Compound; Space group; Case; Theory; Remark; Result
pristine monoclinic HfO2(-111); -; Mg atom (bonded to 3 C, and to 3 O of the surface) of intact adsorbed MgCp2, adsorbate coverage of 0.76 per nm²; HSE06 ΔSCF on r²SCAN+rVV10 geometries; "its lab check passed, but had no case like this; partly dissociated, with a bond stretched by over 18%; its calibration, in a metal, may not carry over"; Mg 2p3/2 binding energy (referenced to the vacuum level of the adsorbate-free surface, calibrated to one measured line) 55.51 eV
amorphous In-Ga-Zn oxide (In:Ga:Zn = 2:1:3); -; "O atom (bonded to 1 In, 1 Ga and 1 Zn; 2.11 Å from the defect) at interstitial H (charge +1; as a hydroxyl; nearest metals Ga at 2.5 Å, In at 2.5 Å, Ga at 2.8 Å, Zn at 2.9 Å and In at 2.9 Å)"; r²SCAN; "not checked against measurements; a learned potential made the glass; without the cell's charged background, about 0.2 eV higher per unit of positive charge; with the core hole its sign may differ"; "initial-state ΔBE(O 1s) vs. the O mean in the defect-free film 0.29 eV; change in the atom's initial-state O 1s binding energy on introducing the defect 0.29 eV"
3C-silicon carbide; F-43m; H–C complex (H_i–C_Si), 3C polytype, charge 0, spin 1/2, about C3v symmetry, nucleus: Si with 4 C at 1.88 to 1.90 Å, 2.63 Å from the atom with the most spin, mean of 3 alike; DD-PBE0 on HSE06 geometries; -; Voronoi atomic spin population ρ 0.031 electrons
substitutional Mg on the Hf site in an a-HfO2/a-SiO2 stack between TiN(001) electrodes with an excess of 1.7 O per nm²; -; interface 1 (with the amorphous HfO2), 2.5 Å from the electrode's outermost plane, site with 1 N + 6 O neighbours, 8.6×10¹³ per cm²; r²SCAN; one site in one model; "defect-induced gain in Bader electrons of the electrode -0.86; nearest-neighbor distance of the Mg atom, to O 2.000 angstrom; q_B(Mg), the net Bader charge 1.76 e"
a 4-layer stack of GaSe in AbbA CaaC AbbA BccB stacking; -; sites lettered from the bottom, anions in capitals; HSE06 on r²SCAN+rVV10 geometries; not checked against measurements; calculated bandgap energy 2.12 eV
H/Si(110) (H-capped everywhere but the reacting site); -; band of the Si-H stretch of SiH bonded to three Si (2 modes per cell) at the reacting site before the step Br* + H* → HBr(g) (at two bonded surface atoms (Ge-Br and Ge-H)), lateral cell size 1.3 nm²; GGA-PBEsol; not checked against measurements; absolute IR intensity A per cell (E-field perpendicular to the surface) 7.7 km/mol
vapor-phase SiCl2 insertion into a bond of CuI producing Cu(SiCl2I); -; -; transition-state theory with Eckart tunneling on ωB97M-V//ωB97X-D3(BJ); "this method missed its lab check on rates; in ωB97M-V at 300 °C it's limited by collisions, so only an upper bound; overstated, as the saddle lies below the reactants; may be far slower at low pressure"; "log10 of the per-collision reaction probability at 100 °C in the high-pressure limit 0.0; log10 of the per-collision reaction probability at 200 °C in the high-pressure limit 0.0; log10 of the per-collision reaction probability at 300 °C in the high-pressure limit 0.0; log10 of the per-collision reaction probability at 400 °C in the high-pressure limit 0.0"
Mo substituting for Cu at the Σ5 (310)[001] symmetric tilt grain boundary in θ-CuAl2; -; one solute atom per 0.91 nm²; RPBE; "not checked against measurements; a lower, rearranged form isn't counted; may depend strongly on the coverage"; segregation energy at the most stable site, relative to a substitutional site in bulk CuAl2 (negative = favorable segregation) -0.05 eV
tungsten disilicide; I4/mmm; C11b phase, under uniaxial tensile stress along [111]; r²SCAN; past the first instability in r2SCAN; "deformation energy ΔE at 12.5% strain in tension 246.0 meV/atom; deformation energy ΔE at 15% strain in tension 327.7 meV/atom; deformation energy ΔE at 17.5% strain in tension 411.5 meV/atom; deformation energy ΔE at 18.1% strain in tension 432.3 meV/atom; deformation energy ΔE at 18.8% strain in tension 453.2 meV/atom; deformation energy ΔE at 19.4% strain in tension 473.9 meV/atom"
hexagonal lanthana; P-3m1; C-on-O substitution (C_O), total magnetic moment 1 μB for q = +5 and 0 μB for q = +4, metastable configuration at q = +4; HSE06 + one-dimensional multiphonon theory; "one charge is never the lowest (negative U); an unsure charge correction; other routes probably dominate; such values missed their lab check badly, and real capture can be far faster"; "direct NMP electron capture cross section, 300 K, charge state +5 9.7e-18 cm²; direct NMP electron capture cross section, 150 K, charge state +5 2.6e-18 cm²; direct NMP electron capture cross section, 450 K, charge state +5 4.7e-17 cm²; electron capture coefficient C_n at room temperature by direct multiphonon capture, initial charge state +5 1.1e-10 cm³/s; local Arrhenius activation energy of the electron-capture cross-section σ_n at about 300 K, trap charge +5 before capture 0.09 eV"
aqueous-phase scission of the germanium–oxygen bond in Ge(SiH3)3-OH (a molecular model for SiGe) by H2O2 (whose oxygen–oxygen bond stays intact); -; direct mechanism with no adduct intermediate, 3 additional explicit waters, etchant concentration 1 mol/L; ωB97M-V/C-PCM//B3LYP-D4; "this method missed its lab check; the change with temperature is unreliable"; log10 of the reaction rate per bond in 1/s from the Eyring equation at 80 °C with 1 M etchant -4.7
EtOH adsorbed on bare TaC(100); -; coverage 0.78 per nm², intact; vdW-DF2; the same calculation in r2SCAN+rVV10 missed its lab check; E_ads (negative for stable adsorption) -0.80 eV